optPBE-vdW gives CoRhAs2P2 (Pc) (remark: doubtful: it includes the strain energy of another functional's geometry) an energy of formation of -0.44 eV per atom.
GGA-PBEsol predicts that Cs2MgZnAg2S4 (No. 21) has an energy of formation of -0.91 eV per atom.
WC predicts that BaLaCuS3 (No. 63) (remark: doubtful: it includes the strain energy of another functional's geometry) has an energy of formation of -1.85 eV per atom.
PET-MAD-S 1.6+D3(BJ) (machine-learned potential) gives TaTe3 (No. 11) an energy of formation of -0.35 eV per atom.
GGA-PBEsol gives TbNi2Si2 (No. 139) an energy of formation of -0.91 eV per atom.
MACE-MPA-0+D3(BJ) (machine-learned potential) predicts that AlGaGeO5 (No. 36) has an energy of formation of -2.33 eV per atom.
PET-OMat-S (machine-learned potential) predicts that ZrTiNb2I12 (No. 12) (remark: doubtful: it includes the strain energy of another functional's geometry) has an energy of formation of -0.81 eV per atom.
LDA gives NaLiTiF6 (P312) an energy of formation of -3.40 eV per atom.
PET-OMat-S (machine-learned potential) predicts that TiV5Mn4 (No. 123) has an energy of formation of -0.24 eV per atom.
PBEsol+D3 gives LuInI6 (No. 5) an energy of formation of -1.35 eV per atom.
GGA-PBEsol predicts that TiVZn4 (P4/mmm) has an energy of formation of -0.11 eV per atom.
r²SCAN predicts that ordered Zr0.5Ti0.5Pt5 (No. 12) has an energy of formation of -0.71 eV per atom.